Simulation summary

We ran DFT-r2SCAN on tetragonal LiBaInAs2 [I-4m2, No. 119] and found that its formation enthalpy is -0.97 eV atom⁻¹.
When cubic La3RuTl [Pm-3m, No. 221] is calculated with DFT-r2SCAN, the formation enthalpy is -0.38 eV atom⁻¹.
We ran DFT-r2SCAN on LiCeCuP2 [P3m1] and found that its formation enthalpy is -0.99 eV atom⁻¹.
We ran HSEsol on triclinic AgAuBr4 [P-1, No. 2] and found that its formation enthalpy is -0.29 eV atom⁻¹.
When orthorhombic TaRuOs [Pnma, No. 62] is calculated with DFT-PBE, the formation enthalpy is -0.21 eV atom⁻¹.
When ThCu2Sn2 [P4/nmm] is calculated with DFT-r2SCAN, the formation enthalpy is -0.37 eV atom⁻¹.
We ran r²SCAN+rVV10 on TlMoCl4 [C2/m] and found that its formation enthalpy is -1.26 eV atom⁻¹.
We ran DFT-r2SCAN on orthorhombic Gd2O3 [Pnma, No. 62] and found that its formation enthalpy is -3.62 eV atom⁻¹. Experiment gives Gd2O3 (Ia-3) a formation enthalpy of -1819.6 kJ/mol, or -3.7718 eV/atom (298.15 K).
When trigonal Ti2PoO6 [P-31m, No. 162] is calculated with DFT-r2SCAN, the formation enthalpy is -2.58 eV atom⁻¹.
We ran DFT-r2SCAN on Rb2KYF6 [R-3] and found that its formation enthalpy is -3.58 eV atom⁻¹.
When monoclinic KV(SO4)2 [C2/m, No. 12] is calculated with r²SCAN+U, the formation enthalpy is -1.98 eV atom⁻¹.
When tetragonal Tl2AgCuTe2 [P-4m2, No. 115] is calculated with DFT-r2SCAN, the formation enthalpy is -0.18 eV atom⁻¹.